Calculated properties

compound & space group & system & theory & result \\
\hline
MgZn2SeTe2 & P3m1, #156 & +2.4% uniaxial strain along [0001] & PBEsol & lowest optical phonon at the zone centre (negative if imaginary) 37.82 cm⁻¹; mean lattice thermal conductivity at 300 K 6.377 W/(m K); lattice thermal conductivity across the c axis at 300 K 6.641 W/(m K); lattice thermal conductivity along the c axis at 300 K 5.850 W/(m K); mean lattice thermal conductivity at 300 K with a single isotope of each element 6.593 W/(m K) \\
Cs2Cu2Cl2IBr & Amm2, #38 & +3% uniaxial strain along [001] & PBEsol & lowest optical phonon at the zone centre (negative if imaginary) 36.21 cm⁻¹ \\
FePbF6 & R-3, #148 & - & PET-OMat-S (machine-learned potential) & elastic constant C44 22.64 GPa; Poisson's ratio (Hill average) 0.063; longitudinal speed of sound in a polycrystal 2.615 km/s; transverse speed of sound in a polycrystal 1.786 km/s; elastic Debye temperature 226.5 K \\
Zn5STe4 & R3m & - & HSE06 & volume 27.2 Å³/atom \\
MgIn2Se2Te2 & P1, #1 & - & HSE06 & calculated smallest direct gap 1.926 eV \\
CaAs2S4 & R-3m, #166 & - & HSE06+D3(BJ) & volume 20.1 Å³/atom \\
RbCsAg3AuAs2 & Cm, #8 & on the lattice of RbCsAg3AuP2 & HSE06 & calculated band gap 1.53 eV \\
Hf3Zr3As3PN2 & Cm, #8 & - & PBEsol & volume 16.3 Å³/atom \\